compound & space group & case & method & remark & result \\
\hline
product complex of the gas-phase abstraction Rh(EtCp)(CO)2 + O → Rh(cyclo[C(CH2CH2)CHCHCHCH])(CO)2 + OH & - & S = 1 & ωB97X-D3(BJ) & - & C–H distance (bond broken in the reaction) 4.19 Å; C-H MBO (bond broken on reaction) 0.00; O-H bond distance (bond that forms during the reaction) 0.97 Å; Mayer bond order of the O–H bond formed in the reaction 0.97 \\
Ru(0001), with a full layer of H in fcc hollows & - & In atom (bonded to 3 Cl, and to Ru of the surface) of intact adsorbed InCl3, coverage 0.99 per nm² & r²SCAN ΔSCF on r²SCAN+rVV10 geometries & its lab check passed, but had no case like this; its calibration, in a metal, may not carry over & binding energy of the In 3d5/2 photoemission line (zero at the Fermi level, calibrated using one measured line) 444.11 eV \\
amorphous Ga2O3 & - & Ga atom (bonded to 4 O; to 5 O without the defect; 2.20 Å from the defect) at an O vacancy holding one H (charge +1; as H on metal; the missing O was bonded to 3 Ga; nearest metals Ga at 2.0 Å, Ga at 2.0 Å, Ga at 2.2 Å, Ga at 3.1 Å and Ga at 3.3 Å) & LAK on r²SCAN geometries & such values missed their lab check; a learned potential made the glass & ⁷¹Ga quadrupolar coupling constant C_Q 22.4 MHz \\
ZrO$_{2}$ + 3.12 at.% Ge + 3.12 at.% Ti (cation basis), orthorhombic Pbca, antipolar & - & zero external stress, random alloy modelled by one Zr$_{30}$GeTiO$_{64}$ SQS & DFT (LDA) & not checked against measurements & total energy relative to the ferroelectric orthorhombic phase (Pca21) -4.0 meV per formula unit \\
the transition state of the gas-phase protolysis Pt(CH3)(OH)(CO)2 + H2O → Pt(OH)2(CO)2 + CH4 & - & singlet path & ωB97X-D3(BJ) & - & length of the forming H–C bond 1.38 Å; Mayer bond order of the forming H-C bond 0.47 \\
β-phase Si$_{3}$N$_{4}$ (0001) surface with areal densities of 6.0 NH$_{2}$/nm² and 6.0 NH/nm² & - & band of the bend of NH bonded to two Si (the lower in wavenumber of 2 such; one mode per cell) at the reacting site before the step N-H* + Ru(EtCp)(dmpd) → N-Ru(EtCp)* + Hdmpd (dmpd = 2,4-dimethylpentadienyl), lateral cell size 1.5 nm² & r²SCAN+rVV10 & such values missed their lab check in r2SCAN+rVV10; less sure, as it couples to atoms that were held & harmonic frequency ω 772 cm⁻¹ \\
elementary step NH$_{3}$(ads) + O(ads) → NH$_{2}$(ads) + OH(ads) on C54-TiSi$_{2}$(131) (Si/Ti termination, axes a < b < c) & - & - & rev-vdW-DF2 & not checked against measurements & ΔE$_{rxn}$ (species adsorbed separately) 0.73 eV \\
clean (100) surface of TiN & - & C atom (in C2H5; bonded to 2 H and C, and to Ti of the surface; one of 2 alike) of the adsorbed product of the step ZnEt* → Zn* + Et* (earlier: ZnEt2 dissociates at its bond to Et), at a coverage of 0.86/nm² & r²SCAN+rVV10 & the product may have lower forms & bond distance R(C–H) 1.10 Å; C–C bond length 1.52 Å; length of the C-Ti bond to the substrate 2.17 Å; Δz above the uppermost heavy atom of the adsorbate-free surface 2.3 Å \\
Cl grain-boundary diffusion in the Σ = 11 (113)[1-10] symmetric tilt GB of FCC Cu & - & - & DFT (PBEsol) & the same calculation in r2SCAN missed its lab check & energy change on segregation from the lowest-energy site in bulk Cu (negative if energetically favourable) -0.46 eV \\
wurtzite ZnO with Zr on 2.08% of the cation sites and compensating vacancies on 2.08% of the cation sites & - & stress-free, one quasi-random Zn46ZrO48 cell, lowest unconstrained path found for polarization reversal in 48 formula units & HSE06 on r²SCAN+rVV10 geometries & - & calculated VBM–CBM gap (at the transition state) 2.43 eV \\
elementary step SiH$_{3}$N(C(CH$_{3}$)(NCH(CH$_{3}$)$_{2}$))(CH(CH$_{3}$)$_{2}$)* → SiH$_{2}$N(C(CH$_{3}$)(NCH(CH$_{3}$)$_{2}$))(CH(CH$_{3}$)$_{2}$)* + H* over Co(0001) & - & - & harmonic transition-state theory on r²SCAN+rVV10//rev-vdW-DF2 & the same calculation in rev-vdW-DF2 missed its lab check on barriers; a lower, chelated state may have been missed; the path may rise further; it probably has a faster way to split; only an estimate, as no saddle converged; further bonds break past the saddle & log10 of the rate constant of the forward reaction in s⁻¹ at 200 °C 10.8; log10 of the rate constant of the forward reaction in s⁻¹ at 300 °C 10.9; log10 of the rate constant of the forward reaction in s⁻¹ at 400 °C 11.0 \\
near-interface O vacancy in SiO$_{2}$/Si(001) & - & 0.1 Å into the Si from interface 1, total charge 0, reaction: Si-Si + HF → Si-F + H-Si & DFT (r2SCAN) & one path at one site in one model; not checked against measurements & energy of the initial state with respect to the neutral site plus free HF -0.38 eV; energy of the transition state with respect to the neutral site plus free HF 1.05 eV; formation energy of the final state from the neutral site and gas-phase HF -0.94 eV \\
dimer-reconstructed Ge(100)-(2×1) surface with each dimer atom capped by one H & - & etch step (*Ge)2GeI2 + I(g) → (*Ge)GeI3 + *Ge• (I• breaking the Ge-Ge back bond; once the site has reacted with 1 HI), lateral cell area of 1.28 nm² & RPBE//r²SCAN+rVV10 & not checked against measurements; without the halogen atom's spin-orbit coupling & initial-state adsorption energy E$_{ads}$ (negative values indicate binding) -0.18 eV; reaction energy referenced to the separated reactants -0.61 eV \\
bare In0.5Ga0.5As(110) & - & surface Ga atom (bonded to 3 As, and to Cl of the adsorbate; 0.4 Å below the adsorbate-free surface's top heavy atom) beside reacted Si2Cl6 (split into Cl5Si2 (on As) and Cl (on Ga)), coverage 0.69 per nm² & HSE06 ΔSCF on r²SCAN+rVV10 geometries & its lab check passed, but had no case like this; the alloy is an ordered stand-in; other products may be lower & Ga 2p3/2 binding energy shift relative to the substrate peak 0.13 eV \\
hexagonal La2O3 & P-3m1 & Ge on La's site next to Ge on La's site, in its lowest form at each charge & DD-r²SCAN & its two charges lie on unlike sites or axes; not checked against measurements & ε(0/-2) − E$_{v}$ 4.15 eV; pressure derivative of the (0/-2) level position above the valence-band maximum 51 meV/GPa; ∂(E$_{CBM}$ − ε(0/-2))/∂P -48 meV/GPa \\
the reactant complex of the gas-phase oxidative addition Ru(CH3)Cp(CO) + CH3CH2I → Ru(C2H5)(CH3)CpI(CO) & - & singlet & ωB97M-V//ωB97X-D3(BJ) & not checked against measurements & ΔH_298 with respect to the isolated reactants -89.8 kJ mol⁻¹ \\